r²SCAN predicts that ordered Mg₀.₅Cd₀.₅SiSb₀.₅P₁.₅ (P1, triclinic) has a heat of formation of -0.29 eV/atom. GGA-PBEsol predicts that LiHfIrGe (F4̄3m, cubic) (remark: without LO-TO splitting) has a highest phonon wavenumber at q = 0 (without LO–TO splitting) of 398 1/cm. PBEsol+SOC gives PdRh₂ (I4/mmm, tetragonal) a computed electronic band gap of 0.00 eV. optB88-vdW predicts that LiCuZnSnS₂Se₂ (P1, triclinic) has a conduction-band effective mass of 0.11 m₀. GGA-PBEsol predicts that YRu₂AsSi (I4mm, tetragonal) has an electrical resistivity at 300 K of 13.2 μΩ-cm. HSE predicts that Ta₄ZrNbW₂Co₄ (Amm2, orthorhombic) (+1.5% biaxial strain in the (001) plane) has a near-Fermi-level density of states (DOS, window half-width ≈ 0.4 eV) of 0.607 states/eV per atom, a strain energy of 4.377 meV/atom and a mean in-plane stress σ_∥ (positive = tensile) of 3.146 GPa. r²SCAN predicts that Sc₅AlN₆ (P2/m, monoclinic) has an average volume per atom of 11.0 Å³/atom. r²SCAN predicts that ordered Hg₀.₄Zn₀.₆S (R3m, rhombohedral) has a lowest zone-center optical phonon frequency (negative if imaginary) of 21.82 1/cm. PET-OMAD-S (machine-learned potential) predicts that TiNbC (R3m) has a polycrystalline shear modulus in the Voigt-Reuss-Hill approximation of 51.75 GPa, a VRH-averaged elastic modulus E of 140.6 GPa, an elastic modulus C11 of 310.0 GPa, an elastic modulus C12 of 102.9 GPa, an elastic modulus C13 of 112.9 GPa and an elastic modulus C33 of 222.9 GPa. PET-OMAD-S (machine-learned potential) gives ordered Si₀.₅Sn₀.₅ (P6̄m2, hexagonal) (remark: without LO-TO splitting) a highest phonon wavenumber at q = 0 (without LO–TO splitting) of 423 1/cm. PET-OMAD-S (machine-learned potential) predicts that SrMgGa₄ (P6̄m2, hexagonal) has a polycrystalline shear modulus in the Voigt-Reuss-Hill approximation of 22.25 GPa, a VRH-averaged elastic modulus E of 57.75 GPa, an elastic modulus C11 of 89.37 GPa, an elastic modulus C12 of 44.02 GPa, an elastic modulus C13 of 33.07 GPa and an elastic modulus C33 of 51.56 GPa. vdW-DF2 predicts that ordered W₀.₅Mo₀.₅PtAl₂ (Pmmm, orthorhombic) has a near-Fermi-level density of states (DOS, window half-width ≈ 0.2 eV) of 0.856 states/eV per atom. PET-OMAD-S (machine-learned potential) gives Sc3InY2N6 (P3m1) an average volume per atom of 12.4 Å³/atom. r²SCAN predicts that YAgSeS (P3m1, trigonal) (-0.5% biaxial strain in the (0001) plane) has a lowest zone-center optical phonon frequency (negative if imaginary) of 11.95 1/cm, an ε_∞ (isotropic average) of 6.638, a direction-averaged n(0) of 2.576 and a refractive index difference n_e − n_o of 0.002. AM05 gives ordered Sn₀.₅Ge₀.₃Si₀.₂ (R3m, rhombohedral) (remark: doubtful: it includes the strain energy of another functional's geometry) a heat of formation of 0.14 eV/atom. GGA-PBEsol gives Cs₂MgI₂Cl₂ (I4/mmm, tetragonal) a compression modulus of 16 GPa.